DFT results

Crystal	Space group	Functional	Remark	Result
Ba3Ho4O9	R32	HSE06 hybrid DFT	4f levels left out	calculated bandgap 4.8 eV
LaGdFeC2	Pnma	DFT (PBE)	-	largest local moment 6.86 μB; J_s 1.07 T; magnitude of the spin polarisation P at the Fermi energy 29 %; E(lowest non-FM order) − E(FM) 2 meV per magnetic atom
KMoF5	P4/mmm	DFT (PBE)	-	E_f -2.6 eV per atom
Cs2Pt3Se4	Fmmm	HSE06 hybrid DFT	-	calculated E_g (direct) 2.39 eV
Ca3Mn2FeGe3	Pmmn	r2SCAN meta-GGA	-	calculated density 4.44 g/cc; cohesive energy 3.75 eV per atom; electronic DOS g(E_F) 0.265 per eV per atom
ScCr2Te4	C2/m	DFT (PBE)	-	calculated density 5.90 g/cc; ΔE vs. competing phases 46 meV atom⁻¹; cohesive energy 3.66 eV per atom; electronic DOS g(E_F) 0.46 per eV per atom
K2AuRhCl6	Fm-3m	HSE06 hybrid DFT	-	calculated E_g (direct) 1.70 eV
Ba5La3As6	R3	r2SCAN meta-GGA	-	E_f -1.5 eV per atom
Li2CdGeO4	I-42m	r2SCANh	-	calculated bandgap 3.8 eV
CoO2H	Pnnm	PBEsol, harmonic	-	softest optical mode frequency at q = 0 in GGA-PBEsol (negative if unstable) -152 1/cm; highest Γ-point phonon frequency without LO-TO splitting (PBEsol) 1485 1/cm; min ω_ph(q) over cell-doubling q (PBEsol, < 0 if imaginary) 57 1/cm; most negative imaginary-mode wavenumber calculated with the PBEsol functional (0 if none) -152 1/cm; maximum phonon frequency (PBEsol) 1502 1/cm
CuSnF8	C2/m	optB86b-vdW	the magnetic order is undecided	net spin moment 0.1 Bohr magnetons per atom
Li3PtTl	R3m	DFT (PBEsol)	-	net spin moment 0.0 Bohr magnetons per atom
HgFeI4	I222	r2SCAN+U+rVV10	-	calculated density 5.43 g/cc; ΔE vs. competing phases 25 meV atom⁻¹
ThNi2B2	C2/c	r2SCAN meta-GGA	-	atomic volume 13 Å³/atom
Pr2NiMnO6	P21/c	r2SCAN+U	-	E_f -2.8 eV per atom
UCo2Sn	Fm-3m	r2SCAN meta-GGA	-	calculated density 11.56 g/cc; cohesive energy 4.67 eV per atom; electronic DOS g(E_F) 1.196 per eV per atom
Zr5Sn3P	P6_3/mcm	r2SCAN meta-GGA	-	E_f -0.9 eV per atom
LiZnAsO3	P-1	r2SCAN meta-GGA	-	E_f -1.7 eV per atom
CrRhSbO6	P4_2nm	r2SCAN+U	-	calculated density 6.46 g/cc; ΔE vs. competing phases 24 meV atom⁻¹
PbPtF6	R-3m	r2SCAN meta-GGA	-	E_f -2.0 eV per atom
BaAlGeH	P3m1	r2SCANh	-	calculated E_g (direct) 1.83 eV; calculated density 4.61 g/cc; ΔE vs. competing phases -93 meV atom⁻¹
sodium aluminate (NaAlO2)	P3_121	DD-r2SCANH	-	E_g^dir − E_g (DD-r2SCANH) 0.15 eV
Sr2MnPtO6	Fm-3m	r2SCAN+U	-	atomic volume 12 Å³/atom
Sr2Zn9Ga8	R-3m	r2SCAN meta-GGA	-	atomic volume 18 Å³/atom